{"formula": "GeSi2N4", "sg": "R3m", "case": "substitutional In on the Si site (6-fold site), site fraction 1/8", "xc": "GGA-PBE", "remark": "doubtful", "net magnetic moment of the simulation cell (spin only) [μB]": 0.251, "largest atomic spin magnetic moment [μB]": 0.018}
{"formula": "TiNbO4", "sg": "I-4m2", "case": "neutral missing Nb atom, 30 atoms/cell", "xc": "GGA-PBE", "net magnetic moment of the simulation cell (spin only) [μB]": 0.001, "largest atomic spin magnetic moment [μB]": 0.000}
{"formula": "Ga3Al5N8", "sg": "P3m1", "case": "substitutional Si on the Ga site (site 1 of 3), 16.7% Si doping", "xc": "GGA-PBE", "remark": "doubtful", "net magnetic moment of the simulation cell (spin only) [μB]": 0.156, "largest atomic spin magnetic moment [μB]": 0.174}
{"formula": "CeAgZnAs2", "sg": "P3m1", "case": "substitutional Al on the Zn site, site fraction 1/6", "xc": "GGA-PBE", "remark": "doubtful: the moment doesn't fit the electron count, so bands are partly filled on this k-mesh", "net magnetic moment of the simulation cell (spin only) [μB]": 6.778, "largest atomic spin magnetic moment [μB]": 0.962}
{"formula": "ScAl5N6", "sg": "R32", "case": "substitutional C on the N site (site 2 of 3), 8.33% C doping", "xc": "GGA-PBE", "remark": "doubtful: the moment doesn't fit the electron count, so bands are partly filled on this k-mesh", "net magnetic moment of the simulation cell (spin only) [μB]": 0.715, "largest atomic spin magnetic moment [μB]": 0.106}
{"formula": "beta-Ga2O3", "case": "substitutional N on the O site (site 1 of 3), site fraction 1/18", "xc": "r²SCAN+D3(BJ)", "net magnetic moment of the simulation cell (spin only) [μB]": 1, "largest atomic spin magnetic moment [μB]": 0.646}
{"formula": "Cu2GaAlO4", "sg": "C2/m", "case": "neutral Al vacancy, under +2.4% of biaxial strain in the (10-10) plane, 32-atom cell", "xc": "r2SCAN meta-GGA", "net magnetic moment of the simulation cell (spin only) [μB]": 3, "largest atomic spin magnetic moment [μB]": 0.286}
{"formula": "4H-SiC", "case": "substitutional N on the C site (site 2 of 2), biaxial ε∥ = -1% on (0001), doping level 1/16", "xc": "GGA-PBE", "remark": "doubtful", "net magnetic moment of the simulation cell (spin only) [μB]": 0.185, "largest atomic spin magnetic moment [μB]": 0.012}
{"formula": "alpha-Si3N4", "case": "neutral missing Si atom (site 2 of 2), 28 atoms/cell", "xc": "PBEsol+D3", "net magnetic moment of the simulation cell (spin only) [μB]": 4, "largest atomic spin magnetic moment [μB]": 0.747}
{"formula": "Ge3Sn3N8", "sg": "Pm", "case": "Al substituting for Ge (site 1 of 3), 1 in 6", "xc": "HSE06 hybrid DFT", "remark": "doubtful", "net magnetic moment of the simulation cell (spin only) [μB]": 1}
{"formula": "SnSiS4", "sg": "P-4m2", "case": "substitutional Br on the S site (next to 2 Si), site fraction 1/16", "xc": "rVV10", "remark": "doubtful", "net magnetic moment of the simulation cell (spin only) [μB]": 0.333, "largest atomic spin magnetic moment [μB]": 0.040}
{"formula": "LaZnPO", "sg": "P4/nmm", "case": "neutral missing P atom, 32-atom supercell, -2.4% in-plane biaxial strain, (001)-oriented in the ordered crystal's frame", "xc": "WC", "remark": "doubtful: a missing or small moment may come from starting with too little spin, or none", "net magnetic moment of the simulation cell (spin only) [μB]": 0.000, "largest atomic spin magnetic moment [μB]": 0.000}
{"formula": "WMoS3Se", "sg": "P3m1", "case": "substitutional Bi on the Se site (next to 3 W), 25% Bi doping", "xc": "GGA-PBEsol", "remark": "doubtful", "net magnetic moment of the simulation cell (spin only) [μB]": 0.240, "largest atomic spin magnetic moment [μB]": 0.154}
{"formula": "In2Ga2Se3Te", "sg": "P3m1", "case": "Bi substituting for Te, 1 in 4", "xc": "PBEsol+D3(BJ)", "remark": "doubtful", "net magnetic moment of the simulation cell (spin only) [μB]": 0.332, "largest atomic spin magnetic moment [μB]": 0.062}
{"formula": "YSc2InN4", "sg": "P4/mmm", "case": "C substituting for N (next to 2 In and 4 Sc), 1 in 16", "xc": "GGA-PBEsol", "remark": "doubtful", "net magnetic moment of the simulation cell (spin only) [μB]": 0.136, "largest atomic spin magnetic moment [μB]": 0.030}
{"formula": "Ge3Si3N8", "sg": "R3", "case": "neutral missing N atom (next to 1 Ge and 2 Si), 28 atoms/cell", "xc": "mBJ", "net magnetic moment of the simulation cell (spin only) [μB]": 1, "largest atomic spin magnetic moment [μB]": 0.229}